Computed values

With r2SCAN, we obtain for BaAg$_2$SiS$_4$(010) (space group I222) an ionisation energy of 5.28 eV.
With r2SCAN, we obtain for La$_2$ZnSi (space group P2$_1$/m) (remark: the magnetic order is undecided) a largest atomic magnetic moment of 0.07 μ_B, a net magnetization of 0.02 T and an abs(P(E$_F$)) of 39 %.
Experimentally, Cu3Ge (Pmmn) has a work function of 4.47 eV (epitaxial film on sapphire, average value, Kelvin probe force microscopy). With r2SCAN, we obtain for ε1-tricopper germanide(021) an electron work function of 4.59 eV.
With r2SCAN, we obtain for BaMg$_2$F$_6$ (space group Pnma) a total magnetic moment per atom of 0.00 μ_B/atom.
With r2SCAN, we obtain for Pt3Au7 (space group C2/m) a total magnetic moment per atom of 0.00 μ_B/atom.
With HSE06, we obtain for Li$_2$MnI$_6$ (space group R-3) a computed band gap of 0.36 eV.
Calculations on MgMn9Co8Al18 (space group C2/m) with r2SCAN yield a ΔE$_f$ of -0.35 eV per atom.
With the study of a defect (r2SCAN, against HSE06's band edges), we obtain for In incorporated on the Na sublattice in NaB$_3$ (space group P4/mbm) a ΔE$_f$ of the defect at midgap under optimal growth conditions for its formation of 3.01 eV and a ΔH$_f$ of the defect at E$_F$ = E$_{VBM}$ + E$_g$/2 on its energetically preferred site, in its most favorable growth limit of 3.01 eV.
Calculations on YMoO3 (space group R-3) with r2SCAN+U yield a crystal density of 5.80 g cm⁻³ and an energy relative to competing phases of 78 meV/atom.
Calculations on a neutral Al-site vacancy in Al$_3$O$_3$N (space group R-3m) (Al-rich limit) with r2SCAN yield a formation energy E$_f$ of 9.09 eV.
With HSE06, we obtain for Ag$_8$InGa$_7$O$_{16}$ (space group C2/m) (carriers: electrons) a HSE06 minimum same-k energy spacing from the lowest conduction band to the next near the conduction band minimum (up to 5 eV) of 2.05 eV.
Calculations on Sb incorporated on the Se sublattice in Ge$_4$SeS$_3$ (space group P-1) with the study of a defect (r2SCAN+rVV10, along one configuration coordinate) yield a FWHM of the defect emission band at 300 K of 0.25 eV and a defect Huang-Rhys factor S of 11.7.